Calculated properties

Formula; System; Functional; Remark; Ag 3d5/2 binding energy (referenced to the Fermi level, calibrated to one measured line) [eV]; Ag 3d5/2 relative binding energy (substrate line set to zero) [eV]
Ag(111) (clean surface); "surface Ag atom (bonded to 2 H and 9 Ag; 0.1 Å above the adsorbate-free surface's top heavy atom) beside the adsorbed product of the step H2 → H* + H* (H2 dissociates at a bond to H), adsorbed at a surface density of 0.87 × 10¹⁴ per cm²"; RPBE ΔSCF on r²SCAN+rVV10 geometries; the product may have lower forms; 368.40; 0.09